* monoclinic Al8CoPtNi2 in C2/m, monoclinic: PBEsol ΔHf -0.44 eV per atom
* tetragonal Pt4Pd3In in I4/mmm, tetragonal: AM05 ΔHf -0.20 eV per atom
* Cd3Mg3S4Se2 in P3m1: PBEsol ΔHf -0.97 eV per atom
* tetragonal Al3PAs2 in I4/mmm, tetragonal: r²SCAN ΔHf -0.29 eV per atom